Calculated properties

We ran r2SCAN with HSE06 band edges on Sb substituting for Ge (Sb_Ge) in Ag₂HgGeS₄ (Pc, No. 7) (under the most favorable growth conditions for the defect) (remark: further charges may be stable) and found that its formation energy with Fermi level at valence band top (charge +1) is -0.37 eV and its formation energy with Fermi level at valence band top (charge -1) is 2.00 eV. We ran r2SCAN with HSE06 band edges on C substituting for N (C_N) in Mg₃WN₄ (Pmn2₁, No. 31) (4b (0.23 0.68 0.6), allowed μ_i giving the lowest defect E_form) and found that its formation energy with Fermi level at valence band top (charge +1) is 1.47 eV, its formation energy with Fermi level at valence band top (charge 0) is 2.38 eV and its formation energy with Fermi level at valence band top (charge -1) is 4.20 eV. When Mn and Y on each other's sites in BaYMn2O5 (P4/nmm) (charge: 0) is calculated with r2SCAN+U, the energy to exchange two nearby atoms is 2.22 eV. We ran r2SCAN with HSE06 band edges on a Pb-site vacancy (V_Pb) in Pb₄O(BO₃)(PO₄) (P2₁/c, No. 14) (4e site (0.27, 0.51, 0.77)) (remark: further charges may be stable) and found that its unpaired electrons (charge 0) is 0.00, its unpaired electrons (charge -2) is 0.00 and its unpaired electrons (charge -3) is 1. When La4C2S (R-3m) is calculated with r2SCAN+rVV10, the nearest neighbours (La–C) is 2.59 Å and the nearest neighbours (La–S) is 2.94 Å. When the (111) surface of ZrAuZnSn (Pmmm) (ending in ZrAuZnSn over ZrAuZnSn) is calculated with r²SCAN, the surface energy is 1.1 J/m2. We ran r2SCAN with HSE06 band edges on Li substituting for Ca (Li_Ca) in Ca₂V₂O₇ (calcium pyrovanadate) (C2/m, No. 12) and found that its unpaired electrons (charge 0) is 1 and its unpaired electrons (charge -1) is 0.00. When a (010)-oriented surface of Ca₃Cr₃(PO₄)₄ (P1̄, No. 2) (O-terminated, with O and Ca beneath, from the bulk band edges) is calculated with r2SCAN+U, the ionization energy is 4.6 eV. We ran HSE on the (001) surface of triclinic WO3 (P-1) (ending in O over WO2, from the bulk band edges) and found that its electron affinity is 6.0 eV. In experiments on WO3 (P21/c), the electron affinity is 6.4 eV. When a (210)-oriented surface of ordered Mg₀.₂₅Zn₀.₇₅S (P4̄3m, No. 215) (terminated by Mg (out of MgZn), with half a layer of S, half a layer of Zn and 2 S beneath, from the bulk band edges) is calculated with HSE, the electron affinity is 3.3 eV. We ran r2SCAN+rVV10 on a (111̄)-oriented surface of BaSb₂F₈ (C2/m, No. 12) (F-terminated, with 2 F beneath) and found that its outer atoms move out from slab middle (F) is -1.44 Å. When a Ca-on-In antisite (Ca_In) in Ca₃In₂As₄ (Pnnm, No. 58) (under the most favorable growth conditions for the defect) is calculated with r2SCAN+rVV10 with HSE06 band edges, the formation energy with Fermi level in mid gap is 0.55 eV.